| Crystal | System | Method | Remark | Result |
|---|---|---|---|---|
| an O vacancy in amorphous In-Sn oxide (In:Sn = 9:1) | Fermi level at the conduction band minimum, against ½O2 | HISS | a learned potential made the glass; not checked against measurements; some of its traps are shallow in r2SCAN, and may ionise in a larger cell; at some sites another trap is over 1 eV lower | standard deviation over sites of the formation energy (charge 0) 0.52 eV |
| substitutional H on an O site in amorphous indium tin oxide (In/Sn = 1/1) | EF at the conduction band edge, referenced to half the total energies of O2 and H2 | HSE06 | a learned potential made the glass; not checked against measurements | standard deviation over sites of the formation energy (charge +1) 0.44 eV |
| interstitial Cl in amorphous In-Ga-Zn-O with an In:Ga:Zn atomic ratio of 4:1:1 | Fermi energy at EC, chemical potential set by ½Cl2 | HSE06 (relaxed in HSE06) | a learned potential made the glass; not checked against measurements | standard deviation over sites of the formation energy (charge -1) 0.30 eV |